DFT results

We ran r2SCAN+rVV10 on YNiGe2 (Cmcm) and found that its formation energy is -0.77 eV per atom. We ran r2SCAN+rVV10 on Bi4Nd5Te (I4/m) and found that its formation energy is -1.34 eV per atom. We ran HSE06 on Ruddlesden–Popper TiLaLiO4 and found that its formation energy is -3.18 eV per atom. When LiAsO3 (R3c) (no spin) is calculated with HSE06, the formation energy is -1.46 eV per atom. When Ce3Sn5 (Cmcm) is calculated with r²SCAN, the formation energy is -0.71 eV per atom. When SnK2O3 (Cmc21) (no spin) is calculated with r2SCAN+rVV10, the formation energy is -1.83 eV per atom. When ordered MgSe0.2S0.8 (R-3m) is calculated with HSE06, the formation energy is -1.54 eV per atom. We ran r2SCANh on Ga2TeS2 (I41md) and found that its formation energy is -0.73 eV per atom.